Calculated properties

| Crystal | System | Functional | Remark | Result |
|---|---|---|---|---|
| beta-silicon nitride | substitutional Fe on the Si site, charge 0, spin 2, about Cs symmetry, nucleus: N with 2 Si at 1.70 to 1.71 Å and 1 Fe at 1.86 Å, 1.86 Å from the atom with the most spin, mean of 2 alike | hybrid DFT (HSE06) | the ground state is unsure | ¹⁴N isotropic hyperfine coupling constant 5.87 MHz; ¹⁴N dipolar HFCC A_dip (A∥ = A_iso + 2A_dip) 1.44 MHz; CQ(¹⁴N) -0.84 MHz; η_EFG 0.62; net spin within the atom's Voronoi cell 0.140 electrons; s contribution to the site's PAW-sphere spin magnetisation 0.009 electrons |
| amorphous HfO2 with 6.7 OH per nm², carrying the product of O-H* + Ru(EtCp)2 → O-Ru(EtCp)* + EtCpH | reaction Ru(EtCp)* + H2 → RuH(EtCp)* + H* (with that H on an atom that held the fragment), 1.19 nm² cell | rev-vdW-DF2//r²SCAN+rVV10 | not checked against measurements; one patch of a glass that a learned potential made; the reference surface relaxed to a lower form | transition-state energy referenced to the reactants at infinite separation 0.58 eV; E(adsorbed products) − E(separated reactants) 0.56 eV |
| gas-phase reaction Al(Me-amd)I2 → AlI2 + Me-amd | Me-amd: N,N'-dimethylacetamidinate | PBE0-D3(BJ) | not checked against measurements | molar reaction enthalpy at 298 K 480.1 kJ mol⁻¹; entropy change of the reaction at 298 K and 1 bar 188 J/(mol K) |
| wurtzite-type AlN with lithium substituted on 2.08% and titanium on 4.17% of the cation sites | relaxed lattice parameters and positions (zero stress), one Al₄₅Ti₂LiN₄₈ SQS, no configurational averaging | DFT-LDA | the same calculation in r2SCAN+rVV10 missed its lab check | thickness-extensional coupling factor squared, k_t² 9.5 % |
| gas-phase silylation Ni(acac)2 + Si2H6 → Ni(SiH3)(acac) + SiH3OC(CH3)(CHC(CH3)(O)) | acac: acetylacetonate | PW6B95-D3(BJ)//ωB97X-D3(BJ) | not checked against measurements; the saddle lies below the separated products; a ground state's spin is unsure | activation enthalpy at 298 K relative to the separated reactants on the triplet surface 80.0 kJ mol⁻¹ |
| amorphous Ga₂O₃ (a-Ga₂O₃) | O atom (neighbours Ga at 1.84 Å (which has 4 O), Ga at 1.88 Å (4 O), Ga at 1.95 Å (5 O); 2.58 Å from the defect) at interstitial H (charge -1; as H on metal; nearest metals Ga at 1.6 Å, Ga at 2.5 Å, Ga at 2.6 Å, Ga at 2.8 Å and Ga at 3.7 Å) | DFT (r2SCAN) | not checked against measurements; a learned potential made the glass; usually not the lowest form at this charge; includes a lasting rearrangement of the glass; without the cell's charged background, about 0.2 eV higher per unit of positive charge; with the core hole its sign may differ | initial-state O 1s core-level binding energy shift relative to the O average in the defect-free film 0.20 eV; initial-state O 1s core-level binding energy shift relative to the same atom in the defect-free structure -0.55 eV |
| a free-standing (001) film of 4 cation layers cut from anatase (I41/amd) TiO2 | bare | HSE06 on r²SCAN+rVV10 geometries | not checked against measurements; these methods wrongly put other TiO2 phases below rutile | energy with the rutile-structured bulk (P42/mnm) taken as zero 396.2 meV per cation; bulk transformation energy from rutile (P42/mnm) to the polymorph from which the slab was cut -91.7 meV per cation |
| La-doped m-Hf₀.₅Zr₀.₅O₂ (P21/c), 6.25 cat% La, with 1.56% compensating O vacancies | film constrained in plane to the (111) net of the polar phase, biaxially strained by +1%, own lowest-energy orientation, alloy modeled by one Hf₁₅Zr₁₅La₂O₆₃ SQS | r²SCAN+rVV10 | - | ECN of O 3.3; mean interatomic distance from O to its bonded neighbors 2.129 Å |
| Mg-doped m-HfO₂ (P21/c), 6.25 cat% Mg, with 3.12% compensating O vacancies | film constrained in plane to the (001) net of the polar phase, biaxially strained by +2%, own lowest-energy orientation, alloy modeled by one Hf₃₀Mg₂O₆₂ SQS | DFT (PBEsol) | not checked against measurements | mean static relative permittivity at constant strain 17.5; low-frequency clamped dielectric constant normal to the film, long and twofold axes in-plane 19.2; ε∞ (mean) 4.80; smallest principal static relative permittivity, strain-clamped 15.2; intermediate principal clamped static permittivity ε^S 17.9; highest principal component of the static clamped-strain permittivity 19.2 |
| the L12 Al3Sc(111) / 7 atomic planes of N-terminated rock-salt TiN(111) / L12 Al3Sc(111) junction | listed from the bottom up, matched at 1:4:1 surface cells, strained by up to 2.3%, close-packed rows parallel, the two leads aligned | r²SCAN + Landauer transport | this method missed its lab check on sharp joins of pure metals; an idealized interface | resistance-area product 4.82 fΩ m²; mean electron reflection probability 72.2 %; area-normalised Landauer conductance, G/A 0.1499 ×10¹⁵ S/m² |
| carbon-doped oxide (SiCOH) with one CH3 for every three Si (amorphous Si₃₀C₁₀O₅₅H₃₀ model) | one NO molecule, most stable site in a single supercell, center 2.87 Å from the nearest unperturbed host atom, shortest guest–host distance d(O–H) = 2.79 Å | r²SCAN on r²SCAN+rVV10 geometries | not checked against measurements; the glass is a bond-switching model; the search can miss sites where the gas takes an electron or reacts | dissolution energy (referenced to the free gas, negative if favorable) -0.11 eV |
| (101) face of alpha-cristobalite SiO₂ carrying 4.9 hydroxyls per square nanometre as single silanols | N atom (in C4H14N3Sn; bonded to 2 H and Sn; accepting an H bond from O) of the adsorbed product of the step O-Sn(NMe2)3* + NH3 → O-Sn(NH2)(NMe2)2* + HNMe2 (earlier: Sn(NMe2)4 binds at O-H and loses NMe2 as HNMe2), at a coverage of 0.61/nm² | r²SCAN ΔSCF on r²SCAN+rVV10 geometries | not checked against measurements; the product may have lower forms | N 1s BE shift from N with 3 bonded H neighbors in NH₃ vapor -0.81 eV; N 1s CLS in the initial-state approximation, relative to N bonded to 3 H in an isolated NH₃ molecule 1.54 eV; N 1s BE shift due to final-state effects, referenced to N with 3 bonded H neighbors in NH₃ vapor -2.35 eV |
| Ca-substituted InGaZnO₄ (R3m, 25% of the Zn sublattice, 3.1×10²¹ cm⁻³) | crystal with Ga and Zn in separate layers, periodic array of neutral dopants, at the undoped r2SCAN lattice, site symmetry 3m | DFT (r2SCAN) | not checked against measurements | mean nearest-neighbour distance of calcium 2.167 Å; minimum nearest-neighbor bond length d_min of Ca 2.161 Å; length of the longest bond between calcium and its nearest neighbours 2.169 Å; Ca off-center displacement 0.00 Å; mean undoped-host bond length at the substitution site 1.987 Å |
| gas-phase dissociation SiF(NMe2)2 → Si(NMe2)2 + F | - | PBE0-D3(BJ)//ωB97X-D3(BJ) | not checked against measurements | bond dissociation energy at 0 K 4.67 eV |
| Sn on In's site beside a vacancy of Se in free-standing monolayer InSe | - | rev-vdW-DF2 | a lower bound, as the guest's own compounds aren't counted; not checked against measurements | formation enthalpy of the neutral defect, ΔHf(q = 0), In-rich, Sn chemical potential set by α-Sn 1.58 eV; formation enthalpy of the neutral defect, ΔHf(q = 0), Se-rich, Sn chemical potential set by α-Sn 1.58 eV |
| isolated system of one neutral chromium atom and one neutral krypton atom | lowest-lying state found, classical elastic scattering, repulsive part of the interaction, vs. relative kinetic energy | scalar-relativistic LDA | not checked against measurements | transport cross-section σtr at E = 100 eV 3.98 Å²; transport cross-section σtr at E = 300 eV 2.42 Å²; transport cross-section σtr at E = 1000 eV 1.27 Å²; transport cross-section σtr at E = 3000 eV 0.624 Å² |